Calculated properties

compound  case  method  remark  Gibbs free energy at 25 °C of the upper point relative to the lower point (points taken from the ωB97M-V barrier) [kJ mol⁻¹]
aqueous-phase attack of the OH⁻ ion that cleaves the Si–N bond of SiF$_{3}$-NHSiH$_{3}$ (a cluster representing silicon nitride)  1 further explicit water, etchant at 1 mol/L, associative path  B3LYP-D4/C-PCM  this method missed its lab check; with so few waters the barrier may be far off; ωB97M-V's Si-N barriers are far below those from measured etch rates  72.3
Si–H bond cleavage in the silicon cluster model SiH(SiH$_{3}$)$_{2}$-H by HF$_{2}$⁻ in aqueous solution  1 further explicit water, etchant at 1 mol/L, associative path  B3LYP-D4/C-PCM  this method missed its lab check; rough, as its top isn't a saddle; with so few waters the barrier may be far off  91.3
the aqueous cleavage of the Si-Si bond of Si(SiH3)(OH)2-SiH3 (a cluster model of silicon) by HF  4 further explicit waters, etchant at 1 mol/L, associative path  B3LYP-D4/C-PCM  this method missed its lab check  85.6
the aqueous cleavage of the Si-Ge bond of Si(OH)F2-GeH3 (a cluster model of SiGe) by HF  3 further explicit waters, etchant at 1 mol/L, associative path  B3LYP-D4/C-PCM  this method missed its lab check; ωB97M-V's barriers for Ge and SiGe are far above those from measured etch rates  92.5